When the gas-phase dissociative electron attachment e⁻ + IrCp(NCMe) → Ir(NCMe)⁻ (rearranged) + Cp (NCMe: acetonitrile) is calculated with r2SCAN-D4//ωB97X-D3(BJ) (remark: not checked against measurements; a ground state's spin is unsure), the thermochemical threshold at 0 K is 3.41 eV. We ran rev-vdW-DF2//r2SCAN+rVV10 on the reaction PbBr* + F* + SiBr4(g) → PbBr2* + SiFBr3(g) at a top Pb atom (originally bonded to 7 F) on β-PbF2 (111) surface (periodic surface cell, 1.35 nm² in area) (remark: not checked against measurements; may include a rearrangement of the surface) and found that its energy change on ligand uptake is -0.78 eV. When a Ge vacancy near the interface of HfO2 on Ge(001) (7.5 Å into the Ge from interface 1, the upper (001) face of Ge against HfO2, at a site bonded to 4 Ge) is calculated with HSE06 hybrid DFT (remark: one site in one model), the net spin magnetic moment in charge state 0 is 0.00 μ_B and the minimum Ge–Ge distance across the vacancy (q = 0) is 3.13 Å. When a Ru cluster of 5 atoms on the Si(111) surface, each top Si site bearing a single CH3 (unreacted with the surface) is calculated with rev-vdW-DF2 (remark: the same calculation in r2SCAN+rVV10 missed its lab check; may include a change of the surface itself; an atom lies within the surface; the lowest form lies wholly beneath the top layer; the two forms lie at unlike depths, so it's no preference of shape; the flat form isn't level), the E(heaped or upright) − E(flat-lying) is 12.66 eV. We ran HSE06 hybrid DFT on the complex formed by a Mn-for-Ga substitution and an As-for-N substitution in α-gallium nitride (charge +1, spin 3/2, about Cs symmetry, nucleus: Mn with 3 N at 1.89 to 1.90 Å and 1 As at 2.28 Å, part of the defect and with the most spin) (remark: not checked against measurements) and found that its ⁵⁵Mn NQCC (eQV_zz/h) is -73.8 MHz and its nuclear quadrupole coupling asymmetry η is 0.63. We ran HSE06 ΔSCF on r2SCAN+rVV10 geometries on a C atom (bonded to 3 H and C) of intact adsorbed acetic acid on hydroxylated α-Al2O3(0001), with 5.1 terminal OH and 5.1 bridging OH per nm² (coverage 0.73 per nm²) (remark: not checked against measurements; a bond of the surface opens) and found that its chemical shift ΔEb of the carbon 1s binding energy relative to carbon bonded to 3 hydrogen atoms and to carbon in AcOH vapour is 0.20 eV. We ran r2SCAN+rVV10 on the band of the antisymmetric C-H stretch of CH3 bonded to Ir (2 modes per cell) at the reacting site before the step Me* → CH2* + H* (earlier: Me is adsorbed alone) on clean Ir(111) (computational cell 1.0 nm² in area) and found that its mean length of the bonds involved in the stretch is 1.092 Å and its longitudinal interatomic force constant (Cartesian IFC) of the bond is 30.4 eV/Å². When a Zn atom (bonded to 4 O; 3.19 Å from the defect) at interstitial H (charge +1; as a hydroxyl; nearest metals Zn at 2.4 Å, Zn at 2.5 Å, Zn at 2.6 Å, Zn at 3.2 Å and Zn at 3.2 Å) in non-crystalline Ga-Zn oxide of metal composition Ga:Zn = 1:2 is calculated with LAK on r2SCAN geometries (remark: such values missed their lab check; a learned potential made the glass), the C_Q(⁶⁷Zn) is 21.2 MHz.